Calculated properties

Task: estimate the HSE06 result for AlNaSe$_{2}$ (Cc).
Answer: calculated band gap 3.3 eV

Q: What does r2SCAN+rVV10 give for W$_{2}$Ta$_{3}$Na$_{13}$Se$_{20}$ (Cc)?
A: The formation energy is -1.0 eV per atom.

Task: estimate the r²SCAN result for the (40-41) surface of Ni13Pd3B (R-3m) (slab: large).
Answer: r²SCAN adsorption energy of H$_{2}$O -0.62 eV, r²SCAN adsorption energy of NH$_{3}$ -1.09 eV and r²SCAN relative adsorption energy ΔΔE_ads(H$_{2}$O − NH$_{3}$) 0.47 eV

Task: estimate the r2SCAN+U result for SnNi$_{2}$O$_{4}$ (Fd$\bar{3}$m).
Answer: net magnetic moment μ 0.0 μ_B/atom

Task: estimate the r2SCAN+rVV10 result for InRbSb (C2/m).
Answer: density ρ 5.09 g/cm3 and energy of cohesion 2.59 eV per atom

Task: estimate the r2SCAN+rVV10 result for Hg2TaF6 (P-31c).
Answer: net magnetic moment μ 0.0 μ_B/atom

Task: estimate the r²SCAN result for the (110) surface of FeCo3Al4 (Im-3m) (no spin).
Answer: surface energy per unit area 2.7 J/m^2

Task: estimate the r2SCAN+rVV10 result for SnMgRb$_{2}$Se$_{4}$ (I$\bar{4}$2m).
Answer: net magnetic moment μ 0.0 μ_B/atom